DFT results

- oxygen-vacancy–hydrogen complex near the interface of m-HfO2(001) grown on a-SiO2, interface 2, 0.8 Å deep in the monoclinic HfO2: r²SCAN (remark: one site in one model; the same calculation in HSE06 missed its lab check) transition level above valence band of monoclinic HfO2 (+1/0) 4.12 eV